Calculated properties

With MACE-MPA-0+D3(BJ) (machine-learned potential), we obtain for neutral interstitial I in Sr$_{4}$GeTeI$_{2}$ (No. 10) (pure-element reservoirs, 32-atom supercell) an E$_{f}$ of -1.59 eV.
With r²SCAN+rVV10, we obtain for ordered Ti$_{0.5}$Zr$_{0.5}$Se$_{1.75}$Te$_{0.25}$ (No. 6) a unit cell dimension a of 6.416 angstrom, a unit-cell parameter b of 3.701 angstrom, a lattice parameter c of 12.48 angstrom, a volumetric mass density of 5.372 g cm⁻³, a mean nearest-neighbour (NN) spacing of 2.609 angstrom and a lattice angle β of the conventional cell of 90.09 deg.